Calculated properties

## Cr1 Rh1 Ti2 [P4/mmm, no. 123]
r2SCAN+SOC results
calculated band gap: 0.00 eV

## Mn1 O6 Pd1 Pt1 [P-31c, no. 163], spins alternating (0001) planes
PBEsol+SOC results
remark: doubtful: it includes the strain energy of another functional's geometry
energy relative to the ferromagnetic start: 0.83 meV per Mn atom